{"compound": "chlorine-functionalized SiO2(101) in the α-cristobalite phase with 4.9 Cl per nm²", "system": "reaction MoCl5 → MoCl4(Cl)* + Cl* (in which the surface's Si-Cl bond parts, with what it took from the surface in brackets), 1.63 nm² cell", "method": "r²SCAN+rVV10", "net Bader charge of the reacting Si atom at the TS [e]": 3.21, "net Bader charge of the reacting Mo atom at the TS [e]": 2.11}